First-principles data

With MACE-MPA-0+D3(BJ) (machine-learned potential), we obtain for Li2ZrTeO6 (R3) a formation energy from the elements of -2.33 eV atom⁻¹.
With PBE, we obtain for SiGe (Cm) (remark: doubtful: it includes the strain energy of another functional's geometry) a formation energy from the elements of 0.04 eV atom⁻¹.
With PBE+D3(BJ), we obtain for AlGaBAs3 (P63mc, hexagonal) a formation energy from the elements of 0.17 eV atom⁻¹.
With PBE, we obtain for Na2K2OBr2 (I4/mmm, tetragonal) a formation energy from the elements of -1.44 eV atom⁻¹.
Calculations on Pd2GeBi (Cm) with PET-MAD-S 1.6 (machine-learned potential) yield a formation energy from the elements of -0.18 eV atom⁻¹.
With MACE-MPA-0 (machine-learned potential), we obtain for intermetallic AuPdPtSn (F-43m, cubic) a formation energy from the elements of -0.22 eV atom⁻¹.
With PBE, we obtain for Sn3Se2Te (P-3m1, trigonal) a formation energy from the elements of -0.38 eV atom⁻¹.
With r2SCAN, we obtain for ReNa4N2S (P4/mmm, tetragonal) a formation energy from the elements of -0.52 eV atom⁻¹.
Calculations on NbSiC2 (P63mc, hexagonal) with AM05 yield a formation energy from the elements of 0.16 eV atom⁻¹.
Calculations on TaWMoP3 (tantalum tungsten molybdenum phosphide) (P3m1, trigonal) with PBEsol yield a formation energy from the elements of -0.74 eV atom⁻¹.
Calculations on intermetallic MnFePtNi9 (P3m1, trigonal) with PBEsol (remark: doubtful: it includes the strain energy of another functional's geometry) yield a formation energy from the elements of -0.05 eV atom⁻¹.
Calculations on Ru4PbSi3 (ruthenium lead silicide) (R3, rhombohedral) with RPBE yield a formation energy from the elements of -0.17 eV atom⁻¹.